DFT results

LaMg6Ag2 in P4/mmm by r²SCAN → N(E_F) 0.52 per eV per atom
Sr3ScBi3 in C2/m by r2SCAN+rVV10 → ΔE_f -0.98 eV per atom